{"formula": "La2Ir2Cu", "sg": "#71", "xc": "DFT-PBEsol", "density of states within about 0.2 eV of the Fermi level [states/eV per atom]": 0.619, "shear modulus (Hill average) [GPa]": 26.71, "Young's modulus (Hill average) [GPa]": 74.57, "Poisson's ratio (Hill average)": 0.396, "longitudinal speed of sound in a polycrystal [km/s]": 3.649, "transverse speed of sound in a polycrystal [km/s]": 1.514}
{"formula": "LaPd7As2", "sg": "I4/mmm", "case": "(100) surface, 6.2 Å film", "xc": "DFT-HSE06", "density of states within about 0.2 eV of the Fermi level [states/eV per atom]": 0.277}
{"formula": "CuIn4", "sg": "#125", "xc": "DFT-r2SCAN", "remark": "doubtful", "density of states within about 0.2 eV of the Fermi level [states/eV per atom]": 0.425}
{"formula": "GdGa2(10-11) slab", "sg": "#191", "case": "10.8 Å film", "xc": "HSEsol", "density of states within about 0.2 eV of the Fermi level [states/eV per atom]": 0.364, "spin polarisation near the Fermi level [%]": -6.62, "largest spin moment on one atom [μB]": 7.157}
{"formula": "Ta2W4Mo(010) slab", "sg": "#8", "case": "11.2 Å film", "xc": "DFT-PBEsol", "density of states within about 0.2 eV of the Fermi level [states/eV per atom]": 0.668}
{"formula": "ZrRhAu(100) slab", "sg": "#107", "case": "8.5 Å film", "xc": "r2SCAN+SOC", "density of states within about 0.2 eV of the Fermi level [states/eV per atom]": 0.599}
{"formula": "ZrIr2In(100) slab", "sg": "#139", "case": "8.6 Å film", "xc": "DFT (LDA)", "density of states within about 0.2 eV of the Fermi level [states/eV per atom]": 0.481}
{"formula": "Ni2InGa2", "sg": "P-3m1", "case": "(0001) surface, 9.7 Å film", "xc": "DFT-HSE06", "density of states within about 0.2 eV of the Fermi level [states/eV per atom]": 0.255}